HfTiN2 in P4/mmm, C substituting for N (next to 2 Hf and 4 Ti), 12.5% C by PBEsol → N(E) within ~0.4 eV of E$_F$ 0.353 states/eV per atom
Co2I3Cl, sheet by PBE → N(E) within ~0.4 eV of E$_F$ 0.870 states/eV per atom, spin polarization ratio near the Fermi energy -52.63 %, largest local magnetic moment (spin contribution) 2.337 Bohr magnetons, mixing energy relative to isostructural CoCl$_2$ and CoI$_2$ sheets 24.89 meV atom⁻¹
CSi$_3$ in #6, neutral V$_\text{Si}$ center (site 2 of 9), supercell size: 24 atoms by PBEsol → N(E) within ~0.4 eV of E$_F$ 0.191 states/eV per atom
bcc W, neutral B$_\text{i}$ center, supercell size: 32 atoms by PBE → N(E) within ~0.4 eV of E$_F$ 0.495 states/eV per atom
AlIn$_2$Ga$_3$Sb$_6$ in #21 by LDA → N(E) within ~0.4 eV of E$_F$ 0.399 states/eV per atom
θ-Al2Cu in I4/mcm by MS2 → N(E) within ~0.4 eV of E$_F$ 0.345 states/eV per atom
CaLi$_2$ in #141 by r²SCAN+D3(BJ) → N(E) within ~0.4 eV of E$_F$ 0.682 states/eV per atom
SnGeSe$_4$ in #164, Ga$_\text{Sn}$ center, site fraction 1/4 by PBE+rVV10L (remark: doubtful) → N(E) within ~0.4 eV of E$_F$ 0.360 states/eV per atom
Mg$_5$Hg$_3$ in #193, neutral V$_\text{Mg}$ center (5-fold site), supercell size: 32 atoms by PBE → N(E) within ~0.4 eV of E$_F$ 0.358 states/eV per atom
C14 ZrAl2 in P63/mmc by LAK → N(E) within ~0.4 eV of E$_F$ 0.323 states/eV per atom
Sn$_3$Si$_3$C$_2$Ge$_4$ in #25, As$_\text{Ge}$ center (site 4 of 4), x_As = 12.5% by PBE+D3(BJ) → N(E) within ~0.4 eV of E$_F$ 0.156 states/eV per atom
CoAg$_3$Al$_6$ in #156, Cd$_\text{Al}$ center (next to 1 Co), site fraction 1/18 by PBE → N(E) within ~0.4 eV of E$_F$ 0.239 states/eV per atom
W9Ge6Si10Sb2 in C2/m, far pair by r2SCAN → N(E) within ~0.4 eV of E$_F$ 0.209 states/eV per atom, binding energy E$_b$ of the defect pair (negative for attraction) -0.122 eV
ZrMoS4 in P-6m2, Cl substituting for S (next to 3 Zr), 1 in 16 by PBE+D3(BJ) (remark: doubtful) → N(E) within ~0.4 eV of E$_F$ 0.273 states/eV per atom
Hf$_5$CN$_4$ in #87 by r2SCAN → N(E) within ~0.4 eV of E$_F$ 0.264 states/eV per atom
orthorhombic PdS2 in Pbca by r2SCAN → N(E) within ~0.4 eV of E$_F$ 0.127 states/eV per atom
Nb$_2$AlC MAX phase in #194, W$_\text{Nb}$ center, site fraction 1/16 by rev-vdW-DF2 → N(E) within ~0.4 eV of E$_F$ 0.370 states/eV per atom
NbMoB4 in Pmmm, neutral B vacancy (site 1 of 2), 24-atom cell by PBEsol → N(E) within ~0.4 eV of E$_F$ 0.363 states/eV per atom
Pt in #225 by r2SCAN (remark: doubtful) → N(E) within ~0.4 eV of E$_F$ 1.463 states/eV per atom
AlBSb2 in R3m by SCAN → N(E) within ~0.4 eV of E$_F$ 0.050 states/eV per atom
Hf$_4$C$_3$N in #221, neutral V$_\text{Hf}$ center (next to 4 C and 2 N), supercell size: 32 atoms by r2SCAN → N(E) within ~0.4 eV of E$_F$ 0.164 states/eV per atom
Nb$_2$CAs MAX phase by r²SCAN+rVV10 → N(E) within ~0.4 eV of E$_F$ 0.337 states/eV per atom
Ag$_6$SiSb in #25 by PBE+D3(BJ) → N(E) within ~0.4 eV of E$_F$ 0.253 states/eV per atom
RuO$_2$ in #136, neutral F$_\text{i}$ center, supercell size: 24 atoms by PBE → N(E) within ~0.4 eV of E$_F$ 0.637 states/eV per atom